Calculations on an O atom (bonded to 2 In and 1 Ga; 3.93 Å from the defect) at interstitial H (charge +1; as a hydroxyl; nearest metals In at 2.6 Å, In at 2.7 Å, In at 2.7 Å, Zn at 2.7 Å and Zn at 3.6 Å) in amorphous InGaZnO4 with a low mass density of 5.24 g cm⁻³ with LAK on r2SCAN geometries (remark: such values missed their lab check; a learned potential made the glass) yield a NQCC C_Q for ¹⁷O of 3.92 MHz.